Computed values

TaPtS4 (space group P2/m); PBE+D3(BJ); formation energy: -0.7 eV/atom
HfZrSe4 (space group R-3m); MACE-MPA-0 (machine-learned potential); formation energy: -1.1 eV/atom
Zr$_3$Co$_6$Ga$_2$ (space group Im$\bar{3}$m, #229); DFT (PBE); formation energy: -0.4 eV/atom
Ti3CN2 (space group Immm); PET-OMat-S (machine-learned potential); formation energy: -1.5 eV/atom
γ-Ge$_3$N$_4$ (space group Fd$\bar{3}$m, #227); r2SCAN meta-GGA; formation energy: -0.1 eV/atom; vs experiment: Ge3N4 (phase not stated): formation enthalpy -61.9 kJ/mol (298 K)
WMoTe$_4$, two-dimensional (2D) nanosheet; MACE-MPA-0+D3(BJ) (machine-learned potential); formation energy: -0.1 eV/atom
WSnS$_4$ (space group Pmn2$_1$, #31); rev-vdW-DF2; formation energy: -0.5 eV/atom
Ag2Au2OSe (space group Amm2); SevenNet-0 (machine-learned potential); formation energy: 0.0 eV/atom
In$_2$CuSn (space group P2$_1$/m, #11); DFT (PBE) (remark: doubtful: it includes the strain energy of another functional's geometry); formation energy: 0.0 eV/atom
RuGe (space group F-43m); DFT (PBE) (remark: doubtful: it includes the strain energy of another functional's geometry); formation energy: 0.5 eV/atom
Mo$_6$SbSe$_8$ (space group R$\bar{3}$, #148); PET-OMAD-S (machine-learned potential); formation energy: -0.5 eV/atom
ZrIr$_2$ (space group Fd$\bar{3}$m, #227); DFT (PBEsol); formation energy: -0.7 eV/atom
β′-MoO$_3$; r2SCAN meta-GGA (remark: doubtful: it includes the strain energy of another functional's geometry); formation energy: -2.1 eV/atom; vs experiment: MoO3 (orthorhombic MoO3 type, Pnma): formation enthalpy -180.3 kcal/mol (298 K)
SnPtSe$_4$ (space group C2/m, #12); r²SCAN+rVV10 (remark: doubtful: it includes the strain energy of another functional's geometry); formation energy: -0.4 eV/atom
CdMn$_3$Te$_4$ (space group P$\bar{3}$m1, #164); DFT (PBE); formation energy: -0.1 eV/atom
IrWO$_5$ (space group Amm2, #38); DFT (PBE); formation energy: -1.4 eV/atom